Q: What does DD-PBE0 on HSE06 geometries give for an interstitial iron atom in alpha-Al2O3 (charge +1, spin 3/2, about Ci symmetry, nucleus: Al with 6 O at 1.83 to 2.03 Å, 2.82 Å from the atom with the most spin, mean of 2 alike)?
A: The aluminum-27 nuclear quadrupole coupling eQV_zz/h is 1.95 MHz and the N↑ − N↓ in the atom's Voronoi cell is -0.001 electrons.

Task: estimate the PBEsol on HSE06 geometries result for a vacancy of Al next to a vacancy of N in wurtzite AlN [P63mc] (charge +3, spin 3/2, about Cs symmetry, nucleus: Al with 4 N at 1.87 to 1.90 Å, 1.9 Å from the atom with the most spin, mean of 2 alike) (remark: a state with opposed spins is lower; the ground state is unsure).
Answer: aluminum-27 nuclear quadrupole coupling eQV_zz/h 3.67 MHz and N↑ − N↓ in the atom's Voronoi cell 0.004 electrons